Simulation summary

In at the Σ3 (110) twist grain boundary in bcc Mo, one solute atom per 0.84 nm² | r²SCAN (remark: only its sign was checked against measurements) | Rice-Wang ΔW_sep per solute, most favorable free-surface site on either side of the fracture (< 0 embrittling): -2.05 eV | change in the Griffith work of interfacial separation due to the solute (most stable site on either fracture surface): -0.39 J m⁻²
Mn on a Si site at the Σ5 (310)[001] symmetric tilt grain boundary of CaF2-type NiSi₂, solute coverage of one atom per 0.92 nm² | GGA-PBEsol (remark: not checked against measurements; may depend strongly on the coverage; the fracture surfaces are metastable; the cut leaves faces that lie above the crystal's plain ones) | Rice-Wang ΔW_sep per solute, no solute migration to a better surface site after cleavage (< 0 embrittling): 0.37 eV